DFT results

Compound & Symmetry & System & Theory & Remark & Result \\
\hline
Sr$_2$BiI & R$\bar{3}$m, rhombohedral & H$_\text{i}$ defect & r2SCAN+rVV10, against HSE06's band edges & - & distance of the deepest charge transition level from the closer band edge 0.47 eV; donor ionization energy ΔE$_D$ from the conduction band edge 1.09 eV; acceptor ionization energy ΔE$_A$ from the valence band edge 0.47 eV \\
KErTe$_2$ & R$\bar{3}$m, rhombohedral & Sb$_\text{Te}$ defect & r2SCAN+rVV10, against HSE06's band edges & 4f levels left out & distance of the deepest charge transition level from the closer band edge 0.57 eV; acceptor ionization energy of the dopant 0.57 eV \\
potassium trichlorocadmate & Pnma, orthorhombic & S$_\text{Cl}$ defect & r2SCAN+rVV10, against HSE06's band edges & - & distance of the deepest charge transition level from the closer band edge 1.93 eV; donor ionization energy ΔE$_D$ from the conduction band edge 3.60 eV; acceptor ionization energy of the dopant 1.93 eV \\
K$_3$NbS$_4$ & Pnma, orthorhombic & P$_\text{S}$ defect & r2SCAN+rVV10, against HSE06's band edges & - & distance of the deepest charge transition level from the closer band edge 1.44 eV; acceptor ionization energy ΔE$_A$ from the valence band edge 1.87 eV; classical capture barrier 0.53 eV \\
GeI2 & R-3m & interstitial H & r2SCAN+rVV10, against HSE06's band edges & - & distance of the deepest charge transition level from the closer band edge 1.05 eV; donor ionization energy ΔE$_D$ from the conduction band edge 1.54 eV; H$_i$ acceptor level above the VBM 1.05 eV \\
monoclinic diarsenic triselenide & - & H$_\text{i}$ defect & r2SCAN+rVV10, against HSE06's band edges & - & distance of the deepest charge transition level from the closer band edge 0.94 eV; donor ionization energy ΔE$_D$ from the conduction band edge 0.94 eV; H$_i$ acceptor level above the VBM 1.06 eV \\
NaSmTe2 & R-3m & interstitial H & r2SCAN+rVV10, against HSE06's band edges & 4f levels left out & distance of the deepest charge transition level from the closer band edge 0.82 eV; donor ionization energy ΔE$_D$ from the conduction band edge 0.90 eV; H$_i$ acceptor level above the VBM 0.82 eV \\
RbDyO2 & R-3m & N on O's site & r2SCAN, against HSE06's band edges & 4f levels left out & distance of the deepest charge transition level from the closer band edge 2.43 eV; donor ionization energy ΔE$_D$ from the conduction band edge 3.63 eV; acceptor ionization energy ΔE$_A$ from the valence band edge 2.43 eV \\